Computed values

amorphous SiO2 with 4.1 OH per nm², reaction MoF6 → MoF5* + F* at a full inhibitor layer of bis(dimethylamino)dimethylsilane (bound by SiMe2(NMe2)2 + H* → SiC4H12N* + C2H7N; 2.1 per nm²), 1.45 nm² cell / HSE06-D3(BJ)//r2SCAN+rVV10 (remark: not checked against measurements; its electronic state is in doubt; one patch of a glass that a learned potential made; the slab has a lower form) / reaction barrier from the adsorbed state: 1.89 eV